Computed values

compound & system & theory & remark & quadrupole interaction constant C_Q of the ⁷¹Ga nucleus [MHz] \\
\hline
am-InGaZnO$_4$ & Ga atom (bonded to 4 O; 3.10 Å from the defect) at an O vacancy holding two H (charge +2; as one H on metal and a hydroxyl; the missing O was bonded to 2 Ga and 1 Zn; nearest metals Ga at 2.0 Å, Zn at 2.1 Å, Ga at 2.5 Å, Ga at 3.1 Å and In at 3.4 Å) & LAK on r²SCAN geometries & such values missed their lab check; a learned potential made the glass & -16.7 \\